DFT results

compound & system & functional & remark & result \\
\hline
amorphous InGaZnO4 of low density (4.75 g/cm³) & 24 Ga atoms, defect-free, quenched sample 2 & DFT-r2SCAN & such values missed their lab check; a learned potential made the glass & mean size of the quadrupole coupling C_Q of ⁷¹Ga (over all) 18.7 MHz \\
α-cristobalite SiO2(101) with a single-silanol density of 4.9 nm⁻² & band of the bend of OH bonded to Si (mixed with the motion of the slab's own bonds; Si-O stretch of OH bonded to Si; the higher in wavenumber of 2 such; 4 modes per cell) at the reacting site before the step O-H* + Hf(OMe)4 → O-Hf(OMe)3* + MeOH, supercell cross-section 1.6 nm² & r2SCAN+rVV10 & such values missed their lab check in r2SCAN+rVV10 & harmonic wavenumber of the band's lowest mode 947 cm-1; harmonic wavenumber of the band's highest mode 982 cm-1; harmonic wavenumber (as seen by a field normal to the surface) 949 cm-1; harmonic wavenumber (as seen by a field parallel to the surface) 968 cm-1 \\